With harmonic transition-state theory on optB88-vdW//rev-vdW-DF2, we obtain for the elementary step BHN(CH3)2* + * → BN(CH3)2* + H* on Mo(110) (remark: the same calculation in rev-vdW-DF2 missed its lab check on barriers) a log10 of the forward rate constant in s⁻¹ (200 °C) of 10.0, a log10 of the forward rate constant in s⁻¹ (300 °C) of 10.6, a log10 of the forward rate constant in s⁻¹ (400 °C) of 11.0 and a log10 of the backward rate constant in s⁻¹ (300 °C, per site at unit coverages) of 9.8.

With harmonic transition-state theory on RPBE//rev-vdW-DF2, we obtain for the elementary step CH2CHCHCHO* + * → CH2CHCHCO* + H* on Ru(0001) a log10 of the forward rate constant in s⁻¹ (200 °C) of 11.0, a log10 of the forward rate constant in s⁻¹ (300 °C) of 11.4, a log10 of the forward rate constant in s⁻¹ (400 °C) of 11.6 and a log10 of the backward rate constant in s⁻¹ (300 °C, per site at unit coverages) of 7.9.